When KAgZrSeS2 (space group P2_1/m, No. 11) is calculated with r2SCAN, the ΔE_f is -1.4 eV per atom.
When CsSnMoF6 (space group Imma, No. 74) is calculated with r2SCAN+U, the ΔE_f is -2.7 eV per atom.
We ran r2SCAN+U on Ba2NiPtO6 (space group Fm-3m, No. 225) and found that its ΔE_f is -1.8 eV per atom.
When C15b HfNi5 is calculated with r2SCAN, the ΔE_f is -0.3 eV per atom.
When Cs3Cd2Br5Cl2 (space group I4/mmm, No. 139) is calculated with r2SCAN+rVV10, the ΔE_f is -1.7 eV per atom.
When Sr2CaAlSi2 (space group Ibam) is calculated with r2SCAN, the ΔE_f is -0.4 eV per atom.
We ran r2SCAN on CaCu3Ga2Ru2O12 (space group Pn-3) and found that its ΔE_f is -1.5 eV per atom.
When WCr3 (space group Fm-3m) is calculated with r2SCAN, the ΔE_f is 0.1 eV per atom.
When Y3Rh9B2As (space group P-3m1, No. 164) is calculated with r2SCAN, the ΔE_f is -0.7 eV per atom.
We ran r2SCAN on Tl3Sc(BO3)2 (space group P-3m1) and found that its ΔE_f is -2.2 eV per atom.
When C4H7N8NaO3 (space group P-1, No. 2) is calculated with r2SCAN+rVV10, the ΔE_f is -0.4 eV per atom.
When PdCuAg14 (space group Amm2, No. 38) is calculated with r2SCAN, the ΔE_f is 0.0 eV per atom.
We ran r2SCAN on YMgGaSn (space group Pmmm, No. 47) and found that its ΔE_f is -0.5 eV per atom.
We ran r2SCAN on Tl3BeF5 (space group I4/mcm, No. 140) and found that its ΔE_f is -2.5 eV per atom.
When CaMn7O12 (space group Im-3) is calculated with r2SCAN+U, the ΔE_f is -2.2 eV per atom.
When EuAuSb (space group P63/mmc) is calculated with r2SCAN+rVV10, the ΔE_f is -1.0 eV per atom.
When Ag3PuCl6 (space group R-3, No. 148) is calculated with r2SCAN+rVV10, the ΔE_f is -1.4 eV per atom.
We ran r2SCAN+rVV10 on CoIn2Te4 (space group I-42m, No. 121) and found that its ΔE_f is -0.3 eV per atom.
When SrLaCoFeO6 (space group Cm, No. 8) is calculated with r2SCAN+U, the ΔE_f is -2.4 eV per atom.
We ran r2SCAN+rVV10 on NaCu2ZrCl8 (space group P-1, No. 2) and found that its ΔE_f is -1.6 eV per atom.
When Y4Si2C (space group C2/m, No. 12) is calculated with r2SCAN, the ΔE_f is -0.7 eV per atom.
We ran r2SCAN on Hf2ZrNi4As4 (space group Pm, No. 6) and found that its ΔE_f is -0.8 eV per atom.
We ran r2SCAN on Sc6Mn2Sb (space group Immm) and found that its ΔE_f is -0.3 eV per atom.
We ran r2SCAN on La2Pt3GaAl4 (space group P-4m2, No. 115) and found that its ΔE_f is -1.1 eV per atom.